{"compound": "gamma-MgH2", "system": "Pca2₁ before geometry optimization", "method": "DFT-r2SCAN", "remark": "without LO-TO splitting", "highest-frequency Γ mode without LO–TO splitting [cm-1]": 1507}
{"compound": "TaMo4", "space_group": "I4/m", "system": "+2.4% equibiaxial strain in (001)", "method": "EAM (force field)", "remark": "without LO-TO splitting", "highest-frequency Γ mode without LO–TO splitting [cm-1]": 233}
{"compound": "Y2SnTe4", "space_group": "C2/m", "method": "DFT-PBEsol", "remark": "without LO-TO splitting", "highest-frequency Γ mode without LO–TO splitting [cm-1]": 178}
{"compound": "ClF3", "space_group": "Cmc2_1", "method": "MACE-MPA-0+D3(BJ) (machine-learned potential)", "remark": "doubtful: it relaxed to a cell whose proportions differ from the given one's by over 8%; without LO-TO splitting", "highest-frequency Γ mode without LO–TO splitting [cm-1]": 691}
{"compound": "MgLa2Y", "space_group": "P4mm", "system": "-0.8% biaxial strain in the (001) plane", "method": "DFT-r2SCAN", "remark": "without LO-TO splitting", "highest-frequency Γ mode without LO–TO splitting [cm-1]": 204}
{"compound": "Hf2GaSb3", "space_group": "P-4m2", "system": "at p = 6 GPa", "method": "PET-MAD-S 1.6 (machine-learned potential)", "remark": "without LO-TO splitting", "highest-frequency Γ mode without LO–TO splitting [cm-1]": 208}
{"compound": "ordered CdS0.25Se0.25Te0.5", "space_group": "P-42m", "system": "+6.75% shear deformation between [001] and [100]", "method": "DFT-PBEsol", "remark": "without LO-TO splitting", "highest-frequency Γ mode without LO–TO splitting [cm-1]": 242}
{"compound": "TaNiGa", "space_group": "F-43m", "system": "-1% equibiaxial strain in (001)", "method": "DFT-PBEsol", "remark": "without LO-TO splitting", "highest-frequency Γ mode without LO–TO splitting [cm-1]": 282}
{"compound": "BaAl2Se2Te2", "space_group": "Cccm", "method": "PET-OMAD-S (machine-learned potential)", "remark": "without LO-TO splitting", "highest-frequency Γ mode without LO–TO splitting [cm-1]": 389}
{"compound": "TiRuRhIn", "space_group": "F-43m", "method": "DFT-PBEsol", "remark": "without LO-TO splitting", "highest-frequency Γ mode without LO–TO splitting [cm-1]": 215}
{"compound": "Ti4Ni4In2BiSb", "space_group": "I-4", "system": "-1.5% equibiaxial strain in (001)", "method": "DFT-r2SCAN", "remark": "without LO-TO splitting", "highest-frequency Γ mode without LO–TO splitting [cm-1]": 277}
{"compound": "Sc2HfRu3Si3", "space_group": "Amm2", "method": "PET-MAD-S 1.6 (machine-learned potential)", "remark": "without LO-TO splitting", "highest-frequency Γ mode without LO–TO splitting [cm-1]": 374}
{"compound": "Fe2RuIn3", "space_group": "P4/mmm", "method": "DFT-PBEsol", "remark": "without LO-TO splitting", "highest-frequency Γ mode without LO–TO splitting [cm-1]": 222}
{"compound": "Cd3Ga3Bi3SeS2", "space_group": "Cm", "method": "PET-OMat-S (machine-learned potential)", "remark": "without LO-TO splitting", "highest-frequency Γ mode without LO–TO splitting [cm-1]": 271}
{"compound": "YPt3P", "space_group": "P4mm", "method": "optB86b-vdW", "remark": "without LO-TO splitting", "highest-frequency Γ mode without LO–TO splitting [cm-1]": 447}
{"compound": "Cd4SSe2Te", "space_group": "P-4m2", "method": "PET-OMAD-S (machine-learned potential)", "remark": "without LO-TO splitting", "highest-frequency Γ mode without LO–TO splitting [cm-1]": 249}
{"compound": "Pb3ZnS4", "space_group": "P4/mmm", "system": "lattice parameters set to Pb3SnS4 values", "method": "PET-OMat-S (machine-learned potential)", "remark": "without LO-TO splitting", "highest-frequency Γ mode without LO–TO splitting [cm-1]": 299}
{"compound": "LaCo2Al", "space_group": "R-3m", "method": "PET-OMat-S (machine-learned potential)", "remark": "without LO-TO splitting", "highest-frequency Γ mode without LO–TO splitting [cm-1]": 356}
{"compound": "Sr4SbPBr2", "space_group": "I-4m2", "method": "DFT-PBEsol", "remark": "without LO-TO splitting", "highest-frequency Γ mode without LO–TO splitting [cm-1]": 250}
{"compound": "Zr2InN", "space_group": "P6_3/mmc", "method": "DFT-HSE06", "remark": "without LO-TO splitting", "highest-frequency Γ mode without LO–TO splitting [cm-1]": 529}
{"compound": "ordered BaRhSi1.5Ge1.5", "space_group": "C2", "system": "under uniaxial strain of -2.25% in the [001] direction", "method": "PET-OMAD-S (machine-learned potential)", "remark": "without LO-TO splitting", "highest-frequency Γ mode without LO–TO splitting [cm-1]": 351}
{"compound": "TiSiTaC3", "space_group": "Imm2", "method": "SevenNet-l3i5 (machine-learned potential)", "remark": "without LO-TO splitting", "highest-frequency Γ mode without LO–TO splitting [cm-1]": 684}
{"compound": "FrNbN2", "space_group": "Fd-3m", "method": "DFT-r2SCAN", "remark": "without LO-TO splitting", "highest-frequency Γ mode without LO–TO splitting [cm-1]": 1062}
{"compound": "KLi2As", "space_group": "R3m", "method": "DFT-PBEsol", "remark": "without LO-TO splitting", "highest-frequency Γ mode without LO–TO splitting [cm-1]": 440}